HZO (HfZrO4) [Pc, no. 7], Co_Hf, polar orthorhombic phase, Hf and Zr in alternate (001) planes, charge 0, spin 5/2, about C1 symmetry, nucleus: O with 1 Co at 2.05 Å, 2 Zr at 2.13 to 2.25 Å and 1 Hf at 2.26 Å, 2.05 Å from the atom with the most spin
functional: DFT-HSE06
remark: a lower, rearranged state exists
¹⁷O A-tensor eigenvalue of smallest magnitude: -6.19 MHz
intermediate-magnitude principal value of the ¹⁷O hyperfine tensor: -7.26 MHz
¹⁷O HFC principal value Aii (greatest in magnitude): -18.9 MHz
A_iso^core(¹⁷O): 3.81 MHz

aqueous cleavage of the Sn-O bond of Sn(OH)3-OGa(OH)2(H2O) (a cluster model of an oxide of In, Ga, Zn or Sn, such as IGZO or ITO) by H2O2 (keeping its O-O bond), 3 additional explicit water molecules, 1 M etchant, pathway in which the metal first binds the incoming group
functional: r²SCAN-D4/SMD//B3LYP-D4
remark: this method missed its lab check; includes the metal's uptake of water; the metal may hold too few waters; forms with a further bridge, which can be much lower, were left out
relative Gibbs energy of the post-reaction complex (25 °C, separated reactants as zero): -59.9 kJ/mol

hydroxylated wurtzite ZnO(0001), with 5.6 bridging OH per nm², reaction OH* + N2H4 → NHNH2* + H2O (surface group's replacement), 1.08 nm² cell
functional: ωB97M-V//r²SCAN+rVV10
remark: not checked against measurements; a more strongly bound state lies off this path; the polar slab has an unscreened field
adsorption energy prior to reaction, negative for binding: -1.37 eV

reaction Ru(PhEt)(chd)* → Ru(PhEt)* + chd* on Ru(10-11), PhEt: ethylbenzene, chd: 1,3-cyclohexadiene
functional: optB88-vdW//rev-vdW-DF2
remark: the same calculation in rev-vdW-DF2 missed its lab check; only an estimate, as no saddle converged
saddle-point energy with respect to the gaseous reactant: 0.43 eV

free-standing slab model of the anatase (I41/amd) TiO2 (101) surface containing 6 cation layers, p(2×1), clean surfaces, 2 substitutional La at Ti sites with 1 O vacancy per 39 Å² cell, dopants in the middle of the film
functional: r²SCAN+rVV10
remark: not checked against measurements
mean Δ bond vector, doped vs undoped, cation layer 1 from the surface, symmetrized over both faces: 0.05 Å
mean Δ bond vector, doped vs undoped, cation layer 2 from the surface, symmetrized over both faces: 0.21 Å
mean Δ bond vector, doped vs undoped, cation layer 3 from the surface, symmetrized over both faces: 0.67 Å

Be and Ge co-doped wurtzite GaN (12.5% and 12.5% of cation sites, respectively), zero external stress, random alloy modelled by one Ga36Be6Ge6N48 SQS, no domain walls
functional: DFT-r2SCAN
remark: not checked against measurements
piezoelectric tensor element e33: 0.55 C/m²
piezoelectric tensor element e31: -0.33 C/m²
piezoelectric tensor element e15: -0.22 C/m²
effective thin-film piezoelectric coefficient e31,f: -0.46 C/m²

substitutional Al on Si sites at the MoSi2(110)/TaN(0001) interface (tetragonal MoSi2, Ta-terminated WC-type TaN), on the most strongly compressed Si site, 0.71 nm²/solute, 4:9 matched surface cells, rotated 0.1°, TaN strained by 2.8%/2.5%
functional: DFT-r2SCAN
remark: not checked against measurements; an idealized interface, with no sites tried inside the TaN
energy of the segregated solute minus that of the solute on a substitutional site in bulk MoSi2: 0.02 eV

bare RuO2(110), ordered monolayer of the sulfonic acid C8H18O3S (R-SO3H → RSO3* + H*, R = octyl, H* on a surface anion), 3.4 molecules per nm², 2 per cell
functional: r²SCAN+rVV10 on rev-vdW-DF2 geometries
remark: this kind of calculation missed its lab check; r2SCAN+rVV10's magnetism here may be an artefact; such changes were mostly too negative; without spin, though the layer may be magnetic
work-function modification Δϕ due to the coating: 0.02 eV

AlMe2(OiPr) adsorbed on Si(100)-(2×1), with one NH2 and one H on each dimer, and every NH2 on the same side of the row, molecular adsorption, coverage 0.85 nm⁻²
functional: ωB97M-V//r²SCAN+rVV10
remark: not checked against measurements; counts from the monomer, though the vapour can be largely dimers
E_slab+ads − E_slab − E_ads,free: -1.61 eV

(101) surface of α-cristobalite SiO2 with 4.9 Q³ silanols/nm², band of the antisymmetric C-H stretch of CH3 bonded to N (mixed with the symmetric C-H stretch of CH3 bonded to C; 2 modes per cell) at the reacting site before the step O-Hf(NEtMe)(OH)2* + H2O → O-Hf(OH)3* + HNEtMe (earlier: Hf(NEtMe)4 binds at O-H and loses NEtMe as HNEtMe, then H2O replaces the grafted group's NEtMe with OH, releasing HNEtMe (twice)), computational cell 1.6 nm² in area
functional: DFT-PBEsol
d_avg of the bonds involved in the stretching mode: 1.108 Å

scission of surface-bound RhCl(PF3)2 into surface-bound RhCl(PF3) and PF3 on Rh(111) predosed with Al to 11.4 atoms/nm², slab area 1.57 × 10⁻¹⁴ cm² per cell
functional: optB88-vdW//rev-vdW-DF2
remark: the same calculation in rev-vdW-DF2 missed its lab check on clean surfaces' barriers; the surface itself rearranges; counts from the reactant's rearranged layer; the top may be too high, as its layer is in a higher form than the reactant's; the search may have missed a lower arrangement of the layer
saddle-point energy with respect to the gaseous reactant: -3.49 eV

bare Ta(110) substrate, ordered monolayer of the alcohol C18H38O (R-OH → RO* + ½ H2, R = octadecyl)
functional: rev-vdW-DF2
remark: this kind of calculation missed its lab check
optimal packing density among 3.72, 4.35 and 5.21 (lowest energy per molecule): 3.72 molecules/nm²

(001)-oriented polar orthorhombic ZrO2 (space group Pca2_1) between short-circuited (110)-oriented molybdenum electrodes, 8 cation planes thick, bcc Mo strained to fit the film, abrupt single-domain model, polarization counted from cubic fluorite, with 1/2 O added for each outermost cation at its top interface
functional: r²SCAN+rVV10
remark: not checked against measurements
difference in average electron barrier height of the two interfaces (polarization up minus down): 0.02 eV
Eup − E_down per unit area: -0.15 J/m²
top-electrode voltage at which both polarization states are equally stable (to first order): 0.14 V

gaseous Ti(NMe2)3(O2CH)⁺, doublet, cation of: tris(dimethylamido)(formato)titanium
functional: ωB97X-D3(BJ)
maximum Hirshfeld spin population on a single dimethylamido ligand: 0.91
Hirshfeld spin population on the formato ligand: 0.00

the aqueous cleavage of the Zn-O bond of Zn(OH)(H2O)2-OIn(OH)2(H2O) (a cluster model of an oxide of In, Ga, Zn or Sn, such as IGZO or ITO) by HF2⁻, 3 further explicit waters, etchant at 1 mol/L, a path on which the metal first binds the new group
functional: ωB97M-V/C-PCM//B3LYP-D4
remark: this method missed its lab check; the change with temperature is unreliable; the metal has fewer neighbors than in many solids, so may react far more easily than its film; the metal may hold too few waters; ωB97M-V's barriers on metals are below measured ones; forms with a further bridge, which can be much lower, were left out
base-10 logarithm of the per-bond Eyring rate in s⁻¹ at 80 °C and an etchant concentration of 1 mol L⁻¹: 8.4

hydroxylated bixbyite In2O3(111), with 3.4 bridging OH per nm², reaction O-GaCl2* + H2O → O-GaCl(OH)* + HCl (co-reactant's ligand exchange; following O-H* + GaCl3 → O-GaCl2* + HCl; the grafted Ga is bonded to one O and one OH of the surface), 1.78 nm² cell
functional: transition-state theory on ωB97M-V//r²SCAN+rVV10
remark: r2SCAN+rVV10 missed its lab check on barriers; a lower path may exist; the barrier may be largely the molecule's release from another site; the products lie above the transition state
log k (base 10, s⁻¹) referenced to the adsorbed state, T = 400 °C: 4.1

bare (0001)-oriented β-Si3N4 surface, Cl atom (bonded to Si, and to Si of the surface; Cl-Si 2.48 Å, Cl-surface Si 2.08 Å) of intact adsorbed Si2Cl6, surface coverage 0.67 nm⁻²
functional: r²SCAN+rVV10
remark: the surface is metastable, as it has a lower form; partly dissociated, with a bond stretched by over 18%; at best metastable, as a reacted form is lower
height h above the top non-H atom of the adsorbate-free slab: 1.5 Å

m-hafnium oxide, Nb_Hf–Lu_Hf pair, most stable configuration of each charge state
functional: DFT-HSE06
remark: not checked against measurements
change in defect formation energy at -1.5% volumetric strain under hydrostatic deformation, charge state 0: 21 meV
change in defect formation energy at +1.5% volumetric strain under hydrostatic deformation, charge state 0: -28 meV
formation energy at -2% (001) biaxial strain relative to the unstrained crystal, q = 0: 15 meV
formation energy at +2% (001) biaxial strain relative to the unstrained crystal, q = 0: -46 meV
ΔE^f (q = 0, σ ∥ [100], ε = -1%): 4 meV
ΔE^f (q = 0, σ ∥ [100], ε = +1%): -7 meV

amorphous InZnO_x (In/Zn = 1/3), O atom (bonded to 4 Zn; 3.11 Å from the defect) at interstitial H (charge +1; as a hydroxyl; nearest metals Zn at 2.2 Å, Zn at 2.5 Å, In at 2.7 Å, In at 2.8 Å and Zn at 2.8 Å)
functional: DFT-r2SCAN
remark: such values missed their lab check; a learned potential made the glass
¹⁷O quadrupolar coupling constant C_Q: 2.00 MHz
asymmetry parameter of the nuclear quadrupole interaction: 0.45

(100) germanium with a 2×1 dimer reconstruction and every dimer atom singly H-terminated, etch step (*Ge)2(*GeH)Ge(CH3) + H2O(g) → (*Ge)2Ge(CH3)(OH) + *GeH2 (H2O breaking the Ge-Ge dimer bond), simulation box with 1.28 nm² in-plane area
functional: r²SCAN+rVV10
outward dipole moment of the cell at the TS relative to the unreacted surface: 0.01 e Å
Hirshfeld atomic charge q(O) of the reacting atom at the TS: -0.19 e
Hirshfeld atomic charge q(H) of the reacting atom at the TS: 0.09 e
Δμ⊥ per cell (initial surface → adsorbed products, outward positive): 0.08 e Å

monoclinic zirconia [P21/c, no. 14], H_i–Y_Zr pair, charge -1, spin 1/2, about C1 symmetry, nucleus: Zr with 7 O at 2.05 to 2.29 Å, 5.7 Å from the atom with the most spin
functional: r²SCAN on HSE06 geometries
remark: hardly checked against measurements for such a metal; this charge is never the stable one; the orbital term is left out, and may be large; the isotropic part lacks core polarization; in a test radical the isotropic part was over 25% off the all-electron value
⁹¹Zr anisotropic hyperfine coupling constant b (A∥ = a + 2b): 0.44 MHz

InGaZnO4 [P2/m], Li on Zn's site next to Li on Zn's site, with its cations ordered, net spin 0 μB at charge 0 and 1 μB at charge -1, in a metastable form at charge -1
functional: DFT-HSE06
mass-weighted atomic displacement between the relaxed 0 and -1 charge states: 6.76 amu^½ Å
maximum ionic displacement between the 0 and -1 charge states: 1.15 Å

an O vacancy with added H near the interface of amorphous Al2O3 on amorphous SiO2, 1.2 Å into the amorphous Al2O3 from interface 2
functional: HISS
remark: one site in one model; a lower structure may be missing; not checked against measurements
energy released on binding a free H atom, with the Fermi level at mid-gap of amorphous Al2O3: 2.51 eV

transition state of the gas-phase abstraction MoH2(EtCp)2 + CH3 → MoH2(cyclo[C(CH2CH2)CHCHCHCH])(EtCp) + CH4, on the doublet potential energy surface
functional: ωB97X-D3(BJ)
modulus of the imaginary frequency ω‡: 1855 cm⁻¹
sum of Hirshfeld charges on the atoms of the first reactant: 0.03 e
α minus β electron population on the first reactant's atoms: 0.51